Task: estimate the DFT-r2SCAN result for Mg2Pt9Cu (P4/mmm, #123).
Answer: 450 nm reflectance 63 %, 550 nm reflectance 67 %, 633 nm reflectance 71 % and 650 nm reflectance 72 %

Task: estimate the DFT-r2SCAN result for Ca2Pd6Sn (C2/m, #12).
Answer: 450 nm reflectance 52 %, 550 nm reflectance 57 %, 633 nm reflectance 58 % and 650 nm reflectance 59 %